Within r2SCAN, the (11-20) facet of hexagonal AgNiS2 (P63/mmc) (8.3 Å film) is found to have a density of states within about 0.2 eV of the Fermi level of 0.462 states/eV per atom.
Within PET-OMat-S (machine-learned potential), a neutral Al-on-Zr antisite defect (site 2 of 2) in hexagonal Zr4AlC2Sb (P-6m2) (32-atom cell, from the pure elements) is found to have a defect formation energy of 2.14 eV.
Within r2SCAN, S substituting for Se in YBiSe (P4/nmm) (12.5% S) is found to have a lattice constant a of 4.257 Å, a lattice constant c of 8.907 Å, a mean distance from the doped site to its 5 nearest neighbours of 2.985 Å and a change in volume per atom of -0.673 %.
Within HISS, Ag at the Cu position in stannite-type Cu2CoGeS4 (1 in 8) (remark: not the ground state) is found to have a theoretical widest gap near the Fermi level of 2.193 eV, a theoretical gap between filled and empty levels of 2.193 eV, a net spin moment of the cell of 12 μB and a largest spin moment on one atom of 2.631 μB.